r2SCAN meta-GGA predicts that NiRh$_2$ (space group I4/mmm, No. 139) has a basal-plane resistivity scaling figure of merit (ρ$_{0λ}$) of 3.740 10⁻¹⁶ Ω m² and a product of resistivity and electron mean free path along the c direction of 3.907 10⁻¹⁶ Ω m².

DFT (PBEsol) predicts that InGaAsSb (space group P4mm) (+1.5% biaxial strain in the (001) plane, other dimensions held) has a basal-plane resistivity scaling figure of merit (ρ$_{0λ}$) of 11.22 10⁻¹⁶ Ω m², a product of resistivity and electron mean free path along the c direction of 51.02 10⁻¹⁶ Ω m², a strain energy per atom of 3.916 meV/atom and a mean in-plane normal stress in the tension-positive convention of 1.633 GPa.

DFT (PBEsol) gives SrAl2 (space group P6/mmm) a basal-plane resistivity scaling figure of merit (ρ$_{0λ}$) of 18.52 10⁻¹⁶ Ω m² and a product of resistivity and electron mean free path along the c direction of 9.142 10⁻¹⁶ Ω m².

DFT (PBEsol) gives Hf$_2$Zr$_3$In (space group P4/mmm, No. 123) a basal-plane resistivity scaling figure of merit (ρ$_{0λ}$) of 8.783 10⁻¹⁶ Ω m², a product of resistivity and electron mean free path along the c direction of 18.45 10⁻¹⁶ Ω m², a Poisson's ratio (Voigt–Reuss–Hill average) of 0.313, a polycrystalline longitudinal sound velocity of 4.073 km s⁻¹, a v$_t$ (polycrystal) of 2.124 km s⁻¹ and a Debye temperature derived from elastic moduli of 253.0 K.

DFT (PBEsol) gives Sr$_2$PtZnN (space group P4/mmm, No. 123) a basal-plane resistivity scaling figure of merit (ρ$_{0λ}$) of 18.50 10⁻¹⁶ Ω m², a product of resistivity and electron mean free path along the c direction of 6.858 10⁻¹⁶ Ω m², a Poisson's ratio (Voigt–Reuss–Hill average) of 0.288, a polycrystalline longitudinal sound velocity of 4.019 km s⁻¹, a v$_t$ (polycrystal) of 2.191 km s⁻¹ and a Debye temperature derived from elastic moduli of 260.0 K.

r2SCAN meta-GGA predicts that IrRu (space group R-3m) has a basal-plane resistivity scaling figure of merit (ρ$_{0λ}$) of 3.872 10⁻¹⁶ Ω m² and a product of resistivity and electron mean free path along the c direction of 4.289 10⁻¹⁶ Ω m².

DFT (PBEsol) gives CaPdRhGe$_2$ (space group I-4m2, No. 119) a basal-plane resistivity scaling figure of merit (ρ$_{0λ}$) of 13.94 10⁻¹⁶ Ω m², a product of resistivity and electron mean free path along the c direction of 14.56 10⁻¹⁶ Ω m², a Poisson's ratio (Voigt–Reuss–Hill average) of 0.326, a polycrystalline longitudinal sound velocity of 4.720 km s⁻¹, a v$_t$ (polycrystal) of 2.396 km s⁻¹ and a Debye temperature derived from elastic moduli of 306.1 K.

DFT (PBEsol) predicts that Hf2CCd (space group R3m) (on the lattice of Hf2CSn) has a basal-plane resistivity scaling figure of merit (ρ$_{0λ}$) of 12.51 10⁻¹⁶ Ω m² and a product of resistivity and electron mean free path along the c direction of 22.85 10⁻¹⁶ Ω m².

r2SCAN meta-GGA predicts that TaNiSi (space group F-43m, No. 216) (+2% biaxial strain in the (001) plane, other dimensions held) has a basal-plane resistivity scaling figure of merit (ρ$_{0λ}$) of 9.754 10⁻¹⁶ Ω m², a product of resistivity and electron mean free path along the c direction of 9.924 10⁻¹⁶ Ω m², a strain energy per atom of 15.88 meV/atom and a mean in-plane normal stress in the tension-positive convention of 8.148 GPa.

AM05 gives Zr2C (space group R-3m) a basal-plane resistivity scaling figure of merit (ρ$_{0λ}$) of 12.89 10⁻¹⁶ Ω m² and a product of resistivity and electron mean free path along the c direction of 26.28 10⁻¹⁶ Ω m².

r2SCAN meta-GGA predicts that YNiSi$_2$ (space group R-3m, No. 166) has a basal-plane resistivity scaling figure of merit (ρ$_{0λ}$) of 15.03 10⁻¹⁶ Ω m² and a product of resistivity and electron mean free path along the c direction of 17.30 10⁻¹⁶ Ω m².

DFT (PBEsol) predicts that SrCuSi (space group P-6m2, No. 187) has a basal-plane resistivity scaling figure of merit (ρ$_{0λ}$) of 10.22 10⁻¹⁶ Ω m² and a product of resistivity and electron mean free path along the c direction of 55.92 10⁻¹⁶ Ω m².